Formula, Case, Method, Remark, QCC C_Q for Zn-67 [MHz]
amorphous InGaZnO4, "Zn atom (bonded to 4 O; 2.51 Å from the defect) at interstitial H (charge +1; as a hydroxyl; nearest metals Ga at 2.5 Å, Zn at 2.5 Å, Zn at 2.7 Å, Ga at 2.8 Å and Ga at 3.0 Å)", HSE06 on r2SCAN geometries, "such values missed their lab check; a learned potential made the glass; includes a lasting rearrangement of the glass; the sign means little, as η is near 1", -15.8